{"formula": "the reaction Si2H6* → 2 SiH3* on Ni/Si-terminated NiSi(111) precovered with 2.6 Si per nm²", "case": "1.16 nm² cell", "xc": "harmonic transition-state theory on rev-vdW-DF2", "remark": "this method missed its lab check on clean surfaces' barriers", "log10 k_fwd (s⁻¹) at 200 °C": 3.6, "log10 k_fwd (s⁻¹) at 300 °C": 4.7, "log10 k_fwd (s⁻¹) at 400 °C": 5.5, "log10(k_rev/s⁻¹) at 300 °C, per site at unit coverages": -3.6, "log₁₀ of the surface reaction probability per collision from the gas phase at 300 °C": -7.2}
{"formula": "the reaction Ti(CH3)(NH2)Cl3* → Ti(CH3)(NH)Cl3* + H* on N/Ti-terminated TiN(100)", "xc": "harmonic transition-state theory on r²SCAN+rVV10//rev-vdW-DF2", "remark": "the same calculation in rev-vdW-DF2 missed its lab check on barriers", "log10 k_fwd (s⁻¹) at 200 °C": -0.4, "log10 k_fwd (s⁻¹) at 300 °C": 1.9, "log10 k_fwd (s⁻¹) at 400 °C": 3.5, "log10(k_rev/s⁻¹) at 300 °C, per site at unit coverages": 6.7}
{"formula": "reaction Ru(C2H5)Cp(CO)2* → RuCp(CO)2* + C2H5* on Ru(0001) precovered with 10.1 H per nm²", "case": "1.59 nm² surface supercell", "xc": "harmonic transition-state theory on optB88-vdW//rev-vdW-DF2", "remark": "the same calculation in rev-vdW-DF2 missed its lab check on clean surfaces' barriers; the search may have missed a lower arrangement of the layer; may be too fast, as any rise to the separated fragments isn't counted", "log10 k_fwd (s⁻¹) at 200 °C": 7.5, "log10 k_fwd (s⁻¹) at 300 °C": 8.5, "log10 k_fwd (s⁻¹) at 400 °C": 9.2, "log10 of the reactive sticking coefficient at 300 °C, neglecting site blocking by the layer": 0.0}
{"formula": "surface reaction Al(C2H5)3* + TiBr4* → Al(C2H5)3Br* + TiBr3* on the Al-terminated γ-TiAl(110) surface", "xc": "harmonic transition-state theory on RPBE//rev-vdW-DF2", "remark": "the saddle is only one stage's, and another may be higher; DFT didn't follow the whole path", "200 °C forward rate constant per site at unit coverages, log10(k/s⁻¹)": 10.2, "300 °C forward rate constant per site at unit coverages, log10(k/s⁻¹)": 10.9, "400 °C forward rate constant per site at unit coverages, log10(k/s⁻¹)": 11.4}
{"formula": "H2O* + Cl* -> HCl* + OH* on Al/Co-terminated CoAl (110)", "xc": "harmonic transition-state theory on optB88-vdW//rev-vdW-DF2", "remark": "the same calculation in rev-vdW-DF2 missed its lab check on barriers", "200 °C forward rate constant per site at unit coverages, log10(k/s⁻¹)": 3.3, "300 °C forward rate constant per site at unit coverages, log10(k/s⁻¹)": 5.0, "400 °C forward rate constant per site at unit coverages, log10(k/s⁻¹)": 6.1, "log10(k_rev/s⁻¹) at 300 °C, per site at unit coverages": 10.8}
{"formula": "dissociation of adsorbed CH3C(CH)CH3 into adsorbed CH3C(C)CH3 and H on Rh(111)", "xc": "harmonic transition-state theory on optB88-vdW//rev-vdW-DF2", "remark": "the same calculation in rev-vdW-DF2 missed its lab check on barriers", "log10 k_fwd (s⁻¹) at 200 °C": 12.3, "log10 k_fwd (s⁻¹) at 300 °C": 12.4, "log10 k_fwd (s⁻¹) at 400 °C": 12.6, "log10(k_rev/s⁻¹) at 300 °C, per site at unit coverages": 7.5}
{"formula": "BCl* + * → B* + Cl* on Cu(111), with * a surface site", "xc": "harmonic transition-state theory on rev-vdW-DF2", "remark": "this method missed its lab check on barriers", "log10 k_fwd (s⁻¹) at 200 °C": -4.2, "log10 k_fwd (s⁻¹) at 300 °C": -1.3, "log10 k_fwd (s⁻¹) at 400 °C": 0.8, "log10(k_rev/s⁻¹) at 300 °C, per site at unit coverages": 8.1}
{"formula": "F atom transfer from adsorbed SiFN(CH3)2 to the Si-terminated NiSi2(111) surface, leaving SiN(CH3)2*", "xc": "harmonic transition-state theory on RPBE//rev-vdW-DF2", "log10 k_fwd (s⁻¹) at 200 °C": 7.9, "log10 k_fwd (s⁻¹) at 300 °C": 9.1, "log10 k_fwd (s⁻¹) at 400 °C": 9.9, "log10(k_rev/s⁻¹) at 300 °C, per site at unit coverages": 7.0}